Within r2SCAN+SOC, Ag2Ga2Te3S in C2 (remark: The undoped crystal's own electrons and holes change the coefficient by 10 μV/K or more up to 10¹⁸ per cm³ at 900 K, and the second set's often at heavier doping and lower temperature too. Those values hang on the gap, and on giving electrons and holes the same relaxation time. r2SCAN usually makes a gap too narrow. HSE06 gives these bands a gap of 1.32 eV) is found to have an undoped electrical conductivity over relaxation time at 600 K of 0.00064 ×10¹⁸ per Ω m s and an undoped electrical conductivity over relaxation time at 900 K of 0.021 ×10¹⁸ per Ω m s.
Within r2SCAN, Sc3As2S in P-3m1 is found to have a bulk resistivity at room temperature of 19.0 μΩ·cm.
Within r2SCAN, Rh1 S1 Sn1 in P21/c, No. 14 is found to have an optical permittivity ε_opt of 23.0, an ionic permittivity of 10.9, a refraction index of 4.79, a refractive index anisotropy (Δn) of 0.292, a reflectance in the transparent region below the gap of 0.429 and a clamped-ion polarisability of 11.8 Å³ per formula unit.
Within r2SCAN, As2 Ba1 O6 in C2/c, No. 15 is found to have a dimensionless Fröhlich coupling strength for electrons of 2.79, an electron polaron binding energy of 135 meV, an electron-polaron mass m_pol of 0.91 m_0, an αh of 7.51 and an average ħω_LO of 47 meV.
Within r2SCAN, O1 Se3 Te1 in P1, No. 1 is found to have a powder SHG coefficient of 54.1 pm/V, a largest nonlinear optical coefficient d with fundamental and second harmonic polarised in the same direction of 97.9 pm/V and a Miller's rule coefficient Δ of 0.118 pm/V.
Within r2SCAN+SOC, mobile electrons in Al7 B1 N8 in Cm, No. 8 is found to have a max. power factor/τ (Seebeck magnitude ≥ 100 μV/K, T = 900 K) of 15 ×10¹⁰ W/(m K² s).
GeTeSe in P1 was studied in r2SCAN and r2SCAN+rVV10, where its optical permittivity ε_opt equals 13.0, its ionic permittivity equals 3.97, its refraction index equals 3.61, its refractive index anisotropy (Δn) equals 0.843, its reflectance in the transparent region below the gap equals 0.320 and its clamped-ion polarisability equals 17.3 Å³ per formula unit.
ordered In0.25Al0.75As in P-43m, No. 215 was studied in r2SCAN+SOC, where its intrinsic carrier conc. (T = 900 K) equals 1.7e+15 cm^-3.
Mobile electrons in Ag1 Au1 O4 Sr2 in C2/m, No. 12 was studied in r2SCAN+SOC, where its S at carrier concentration 1e+18 cm⁻³ and T = 600 K equals -719 uV/K, its S at carrier concentration 1e+19 cm⁻³ and T = 600 K equals -520 uV/K, its S at carrier concentration 1e+20 cm⁻³ and T = 600 K equals -323 uV/K and its S at carrier concentration 1e+21 cm⁻³ and T = 600 K equals -139 uV/K.
Within r2SCAN, Bi2 Er1 I1 O4 in P4/mmm, No. 123 is found to have a √⟨u_c²⟩ of Er at 298 K of 0.088 Å, a u_rms of Er perpendicular to c at 298 K of 0.071 Å, a √⟨u_c²⟩ of Bi at 298 K of 0.077 Å, a u_rms of Bi perpendicular to c at 298 K of 0.074 Å, a √⟨u_c²⟩ of O at 298 K of 0.095 Å and a u_rms of O perpendicular to c at 298 K of 0.080 Å.
Be2 Cu1 Ga1 Se4 in I-42m, No. 121 was studied in r2SCAN, where its mean linear expansion coefficient α at 100 K equals 3.6 10⁻⁶/K, its mean linear expansion coefficient α at 200 K equals 7.2 10⁻⁶/K, its mean linear expansion coefficient α at 300 K equals 8.7 10⁻⁶/K, its mean linear expansion coefficient α at 400 K equals 9.4 10⁻⁶/K, its mean linear expansion coefficient α at 500 K equals 9.7 10⁻⁶/K and its mean linear expansion coefficient α at 700 K equals 10.1 10⁻⁶/K.
Holes in Sr7H12Cl2 in P-6 was studied in HSE06+SOC, where its S at carrier concentration 1e+18 cm⁻³ and T = 900 K equals 815 uV/K, its S at carrier concentration 1e+19 cm⁻³ and T = 900 K equals 616 uV/K, its S at carrier concentration 1e+20 cm⁻³ and T = 900 K equals 418 uV/K and its S at carrier concentration 1e+21 cm⁻³ and T = 900 K equals 219 uV/K.
monoclinic Y2MoO6 (temp. 300 K) was studied in r2SCAN, where its lattice thermal conductivity along the a axis within a single 100 nm grain equals 2.4 W/(m K), its lattice contribution to the thermal conductivity along b within one grain of size 100 nm equals 2.1 W/(m K) and its lattice thermal conductivity along the c axis within a single 100 nm grain equals 2.9 W/(m K).
Hole-type charge carriers in S2 Se2 Sn3 in C2/m, No. 12 was studied in r2SCAN+SOC (remark: The undoped crystal's own electrons and holes change the coefficient by 10 μV/K or more up to 10¹⁸ per cm³ at 600 K and up to 10¹⁹ at 900 K, and the second set's often at heavier doping and lower temperature too. Those values, of which some even have their sign reversed, hang on the gap, and on giving electrons and holes the same relaxation time. r2SCAN usually makes a gap too narrow. HSE06 gives these bands a gap of 0.94 eV), where its maximum power factor per unit relaxation time (PF/τ) at 300 K equals 6.4 ×10¹⁰ W/(m K² s), its maximum power factor per unit relaxation time (PF/τ) at 600 K equals 14 ×10¹⁰ W/(m K² s) and its maximum power factor per unit relaxation time (PF/τ) at 900 K equals 21 ×10¹⁰ W/(m K² s).
Within r2SCAN+rVV10, HfSe2 in R-3m (at 300 K) is found to have a median mean free path of heat-carrying phonons of 85 nm, a median vg of heat-carrying phonons of 2.5 km s⁻¹ and a median heat-carrier lifetime of 28 ps.
Within r2SCAN, Cu3 Ho2 Rb1 S5 in Cmcm, No. 63 is found to have an optical permittivity ε_opt of 7.00, an ionic permittivity of 10.2, a refraction index of 2.65, a refractive index anisotropy (Δn) of 0.132, a reflectance in the transparent region below the gap of 0.204 and a clamped-ion polarisability of 35.5 Å³ per formula unit.
SnGeTe2 in R-3m was studied in r2SCAN+rVV10, where its density of states at the Fermi level with spin-orbit coupling equals 0.002 per eV per atom.
Within r2SCAN+rVV10, ordered SrSe0.75S0.25 in R-3m, No. 166 is found to have a √⟨u²⟩ per Cartesian component for Sr at 0 K of 0.043 Å, a √⟨u²⟩ per Cartesian component for Se at 0 K of 0.044 Å and a √⟨u²⟩ per Cartesian component for S at 0 K of 0.054 Å.
KLi6TaO6 in R-3m was studied in r2SCAN, where its position of the strongest infrared absorption band equals 501 cm-1, its integrated intensity of the strongest infrared absorption band equals 3986 km/mol, its sum of IR intensities equals 8859 km/mol and its highest polar longitudinal optical phonon frequency equals 744 cm-1.
Holes in Bi3AlO6 in Cmc21 was studied in HSE06+SOC, where its maximum power factor per unit relaxation time (PF/τ) at 300 K equals 16 ×10¹⁰ W/(m K² s), its maximum power factor per unit relaxation time (PF/τ) at 600 K equals 26 ×10¹⁰ W/(m K² s) and its maximum power factor per unit relaxation time (PF/τ) at 900 K equals 29 ×10¹⁰ W/(m K² s).
Within HSE06, defect chalcopyrite CdAl2Se4 in I-4 is found to have an optical permittivity ε_opt of 5.51, a refraction index of 2.35, a refractive index anisotropy (Δn) of 0.019, a reflectance in the transparent region below the gap of 0.162 and a clamped-ion polarisability of 25.6 Å³ per formula unit.
TiSe3 in P21/m (at 300 K) was studied in r2SCAN+rVV10, where its median mean free path of heat-carrying phonons equals 17 nm, its median vg of heat-carrying phonons equals 2.2 km s⁻¹ and its median heat-carrier lifetime equals 7.0 ps.
Within HSE06, electrons in PrAuGe in P63mc is found to have a S at carrier concentration 1e+18 cm⁻³ and T = 600 K of -13 uV/K, a S at carrier concentration 1e+19 cm⁻³ and T = 600 K of -14 uV/K, a S at carrier concentration 1e+20 cm⁻³ and T = 600 K of -16 uV/K and a S at carrier concentration 1e+21 cm⁻³ and T = 600 K of -31 uV/K.
1T-TiS2 in P-3m1, No. 164 was studied in r2SCAN+SOC (remark: The undoped crystal's own electrons and holes change the coefficient by 10 μV/K or more up to 10¹⁹ per cm³ at 300 K, up to 10²⁰ at 600 K and up to 10²⁰ at 900 K, and the second set's often at heavier doping and lower temperature too. Those values hang on the gap, and on giving electrons and holes the same relaxation time. r2SCAN usually makes a gap too narrow. HSE06 gives these bands a gap of 0.57 eV), where its undoped electrical conductivity over relaxation time at 300 K equals 0.44 ×10¹⁸ per Ω m s, its undoped electrical conductivity over relaxation time at 600 K equals 3.6 ×10¹⁸ per Ω m s and its undoped electrical conductivity over relaxation time at 900 K equals 10 ×10¹⁸ per Ω m s.
MgZnMn2O6 in R3 (at 600 K) was studied in r2SCAN+U, where its frequency below which phonons contribute 50% of κL equals 73 cm-1 and its frequency below which phonons contribute 90% of κL equals 244 cm-1.
Within r2SCAN, Co1 Ge1 Mn1 Ti1 in F-43m, No. 216 is found to have a gravimetric heat capacity at constant volume (298 K) of 0.379 J g⁻¹ K⁻¹.
Ca1 O6 Te1 Ti1 in P312, No. 149 (temp. 600 K) was studied in r2SCAN, where its lattice thermal conductivity along the a axis within a single 100 nm grain equals 3.4 W/(m K), its lattice contribution to the thermal conductivity along b within one grain of size 100 nm equals 3.4 W/(m K) and its lattice thermal conductivity along the c axis within a single 100 nm grain equals 1.9 W/(m K).
Within r2SCAN, tetragonal Ru2Si3 is found to have a maximum longitudinal piezoelectric modulus e of 2.24 C/m2, a largest longitudinal piezoelectric modulus d of 9.6 pC/N, a max. piezo charge constant d (shear mode) of 34.4 pC/N, an unsigned hydrostatic piezo coefficient dh of 0.0 pC/N, a maximum longitudinal piezoelectric voltage coefficient g33* of 10.4 mV m/N and a highest thickness coupling coefficient k_t² of 1.5 %.
Within HSE06+SOC, holes in RbLiS in P4/nmm is found to have a maximum power factor per unit relaxation time (PF/τ) at 300 K of 15 ×10¹⁰ W/(m K² s), a maximum power factor per unit relaxation time (PF/τ) at 600 K of 36 ×10¹⁰ W/(m K² s) and a maximum power factor per unit relaxation time (PF/τ) at 900 K of 52 ×10¹⁰ W/(m K² s).
Within r2SCAN, SrZn(SeO4)2 in R-3 is found to have a low-frequency dielectric constant of 11.7.
Ag5 B1 S4 in Pmmn, No. 59 was studied in r2SCAN, where its vibrational free energy at 50 K equals 36 meV atom⁻¹, its vibrational free energy at 100 K equals 30 meV atom⁻¹, its vibrational free energy at 200 K equals 7 meV atom⁻¹, its vibrational free energy at 298 K equals -26 meV atom⁻¹, its vibrational free energy at 600 K equals -167 meV atom⁻¹ and its vibrational free energy at 1000 K equals -413 meV atom⁻¹.
SrBiO2I in Cmcm (at 600 K) was studied in r2SCAN, where its median velocity of phonons carrying heat along the worst-conducting direction equals 1.2 km s⁻¹ and its median heat-carrier lifetime in the least thermally conductive direction equals 11 ps.